Calculated properties

* orthorhombic ordered YSc0.5Ga0.5N2 [No. 47]: r2SCAN volume 12.8 Å³/atom